| Crystal | Case | Method | Average Bader charge per Nb atom [e] | Average Bader charge per Hf atom [e] | Average Bader charge per Ba atom [e] | Average Bader charge per O atom [e] |
|---|---|---|---|---|---|---|
| barium and niobium co-doped o-HfO2 (Pbcn), dopant contents 3.12% Ba and 6.25% Nb of cation sites | cell and ions relaxed to zero stress, single Hf29Nb2BaO64 SQS cell | r2SCAN+rVV10 | 2.89 | 2.73 | 1.56 | -1.35 |